Simulation summary

Crystal; Symmetry; Method; Remark; Mixing enthalpy with respect to Fm-3m Ba2ScTaO6 and Fm-3m Ca2ScTaO6 [meV per atom]
BaCaScTaO6; F-43m, No. 216; r2SCAN; doubtful: the cell and its end members may not have kept one structure; 11.25